Calculations on Tl2CrFCl3 (space group Immm) with r²SCAN yield a volume of 24.6 A^3/atom.